At the Boltzmann equation in r2SCAN+U level, monoclinic VMg4O5 (No. 12) (temperature: 300) shows a mean relative phonon linewidth at room temperature (BTE, r2SCAN+U) of 0.68 % and a κC/(κP + κC) at room temperature (r2SCAN+U phonon BTE) of 1.82 %.
At the Boltzmann equation in r2SCAN+U level, CaLaMnNbO6 (P21) (temperature: 300) shows a mean relative phonon linewidth at room temperature (BTE, r2SCAN+U) of 3.50 % and a κC/(κP + κC) at room temperature (r2SCAN+U phonon BTE) of 22.33 %.